harmonic free energies on optB88-vdW//rev-vdW-DF2 run on atomic I adlayer on the Si/Ti-terminated C54-TiSi₂(131) surface (a < b < c), 1.11 nm² of surface per periodic cell (remark: not checked against measurements; rough, and ignores reactions) finished: equilibrium surface coverage at 200 °C under 10 Pa of I2 = 5.4 per nm², equilibrium surface coverage at 300 °C under 10 Pa of I2 = 5.4 per nm², equilibrium surface coverage at 400 °C under 10 Pa of I2 = 5.4 per nm²
harmonic free energies on rev-vdW-DF2 run on layer of CO adsorbed on the scandium/silicon-terminated (010) facet of ScSi (indexed with c < a < b), 1.16 nm² of surface per periodic cell (remark: not checked against measurements; rough, and ignores reactions) finished: equilibrium surface coverage at 200 °C under 10 Pa of CO = 3.4 per nm², equilibrium surface coverage at 300 °C under 10 Pa of CO = 3.4 per nm², equilibrium surface coverage at 400 °C under 10 Pa of CO = 3.4 per nm²
harmonic free energies on rev-vdW-DF2 run on NH₃ adlayer on the Ru/Si-terminated RuSi(110) surface (CsCl structure), 0.97 nm² of surface per periodic cell (remark: not checked against measurements; rough, and ignores reactions) finished: equilibrium surface coverage at 200 °C under 10 Pa of NH₃ = 0.0 per nm², equilibrium surface coverage at 300 °C under 10 Pa of NH₃ = 0.0 per nm², equilibrium surface coverage at 400 °C under 10 Pa of NH₃ = 0.0 per nm²
harmonic free energies on optB88-vdW//rev-vdW-DF2 run on adsorbed layer of atomic iodine on NiSi(010) (Ni/Si-terminated, cell axes b < a < c), 1.16 nm² of surface per periodic cell (remark: not checked against measurements; rough, and ignores reactions) finished: equilibrium surface coverage at 200 °C under 10 Pa of I2 = 6.1 per nm², equilibrium surface coverage at 300 °C under 10 Pa of I2 = 6.1 per nm², equilibrium surface coverage at 400 °C under 10 Pa of I2 = 6.1 per nm²
harmonic free energies on RPBE//rev-vdW-DF2 run on tungsten (110) surface with adsorbed NH₃, 1.14 nm² of surface per periodic cell (remark: rough, and ignores reactions) finished: equilibrium surface coverage at 200 °C under 10 Pa of NH₃ = 0.0 per nm², equilibrium surface coverage at 300 °C under 10 Pa of NH₃ = 0.0 per nm², equilibrium surface coverage at 400 °C under 10 Pa of NH₃ = 0.0 per nm²
harmonic free energies on r2SCAN+rVV10//rev-vdW-DF2 run on NO overlayer on CoSi₂(110) with both Co and Si exposed, 1.21 nm² of surface per periodic cell (remark: not checked against measurements; rough, and ignores reactions; a lower bound, as no denser layer was counted) finished: equilibrium surface coverage at 200 °C under 10 Pa of NO = 9.9 per nm², equilibrium surface coverage at 300 °C under 10 Pa of NO = 9.9 per nm², equilibrium surface coverage at 400 °C under 10 Pa of NO = 9.9 per nm²
harmonic free energies on optB88-vdW//rev-vdW-DF2 run on atomic Cl adlayer on Si-terminated Mo₅Si₃(110), 1.01 nm² of surface per periodic cell (remark: not checked against measurements; rough, and ignores reactions) finished: equilibrium surface coverage at 200 °C under 10 Pa of Cl₂ = 9.0 per nm², equilibrium surface coverage at 300 °C under 10 Pa of Cl₂ = 9.0 per nm², equilibrium surface coverage at 400 °C under 10 Pa of Cl₂ = 9.0 per nm²
harmonic free energies on rev-vdW-DF2 run on an adlayer of atomic N on Si-terminated ZrSi2(021) (axes c < a < b), 0.92 nm² cell (remark: not checked against measurements; rough, and ignores reactions; a lower bound, as no denser layer was counted) finished: equilibrium surface coverage at 200 °C under 10 Pa of N₂ = 18.6 per nm², equilibrium surface coverage at 300 °C under 10 Pa of N₂ = 18.6 per nm², equilibrium surface coverage at 400 °C under 10 Pa of N₂ = 18.6 per nm²